AlGa₃P₂NAs in Pm
functional: vdW-DF-C09
remark: doubtful: it includes the strain energy of another functional's geometry
Ga₃AlP₃As–Ga₃AlN₃As mixing energy (Pm endmembers as reference): 103.3 meV atom⁻¹